When an O atom (neighbours Ga at 1.86 Å (which has 4 O), Ga at 1.91 Å (3 O), In at 2.13 Å (5 O); 2.89 Å from the defect) at an O vacancy holding one H (charge 0; as H on metal; the missing O was bonded to 1 In, 2 Ga and 1 Zn; nearest metals Ga at 1.8 Å, Ga at 2.2 Å, In at 2.4 Å, Zn at 2.9 Å and Ga at 3.6 Å) in amorphous In-Ga-Zn oxide (In:Ga:Zn = 2:3:1) is calculated with r²SCAN (remark: not checked against measurements; a learned potential made the glass; it may ionize in a larger cell; this form is never the stable one in HSE06), the isotropic ¹⁷O hyperfine coupling is -67.0 MHz, the principal ¹⁷O hyperfine value (smallest in size) is -56.0 MHz, the principal ¹⁷O hyperfine value (middle in size) is -56.0 MHz and the principal ¹⁷O hyperfine value (largest in size) is -89.0 MHz.